## PtAgHg3Cu3 (space group Pmmm)
SevenNet-0 (machine-learned potential) results
arithmetic mean of the Voigt and Reuss shear moduli: 12.49 GPa
Hill Young's modulus E_H: 36.05 GPa
maximum phonon frequency at Γ (simulation cell): 150.5 cm⁻¹
ν_H: 0.444
v_L (polycrystal): 3.032 km/s
polycrystalline shear wave velocity: 0.966 km/s

## Sr2LuBiO6 (space group C2/m), neutral Sr interstitial, 30-atom cell, from the pure elements
PBEsol results
energy of formation: 0.93 eV

## Cs2NaWF6 (space group Fm-3m), neutral F vacancy, 30-atom cell, from the pure elements
rev-vdW-DF2 results
remark: doubtful: it includes the strain energy of another functional's geometry
energy of formation: 5.90 eV

## Cd10S2Te3Se5 (space group Pm)
Stillinger-Weber (force field) results
bulk modulus B: 51 GPa

## AcLaS4 (space group Cm), (010) slab, 5.2 Å thick
SCAN results
E_vac − E_VBM: 5.25 eV

## Cu2Al5 (space group I4/mmm), (101) slab, 8.3 Å thick
GAM results
remark: doubtful
near-Fermi-level density of states (DOS, window half-width ≈ 0.2 eV): 0.359 states/eV per atom

## TlNO2 (space group P3121), (10-10) surface, 6.4 Å film
r2SCAN results
electron affinity χ: 3.42 eV

## Y3Sc2GaN6 (space group Cm), neutral Sc_Y center (site 2 of 3), supercell size: 36 atoms
HSE06 results
theoretical largest E_g near the Fermi energy: 1.726 eV
theoretical energy gap between occupied and unoccupied states: 1.726 eV

## HfCoAl (space group P-62m)
LDA results
remark: doubtful: it includes the strain energy of another functional's geometry
ΔE_f: -0.62 eV per atom

## Pd2InGa (space group P4/mmm), (110) surface, 6.5 Å film
HSE06 results
theoretical band gap: 0.00 eV

## TiW2Al5 (space group P4/mmm), neutral Al_W center (next to 12 Al), supercell size: 32 atoms
r2SCAN results
near-Fermi-level density of states (DOS, window half-width ≈ 0.4 eV): 0.476 states/eV per atom

## Ba8Pt3Pd2 (space group C2/m)
PET-OMAD-S (machine-learned potential) results
minimum optical phonon frequency ω_min at the Γ point (imaginary modes negative): 32.50 cm⁻¹

## WMo2C3 (space group P-62m), neutral B_i center, supercell size: 36 atoms
r2SCAN results
max. displacement of host atoms: 0.062 angstrom

## Rb3TiCl6 (space group R-3)
HSE06 results
largest local spin magnetic moment μ_spin: 0.881 μ_B

## BeCdSe2 (space group Pmn21)
LDA results
effective mass of electrons: 0.14 m_0

## Mg3Cd3S2Se4 (space group Cm), Sb substituting for Se (site 2 of 4), 1 in 12
PBEsol+SOC results
remark: doubtful
net spin magnetization integrated over the cell: 0.021 μ_B
largest local spin magnetic moment μ_spin: 0.001 μ_B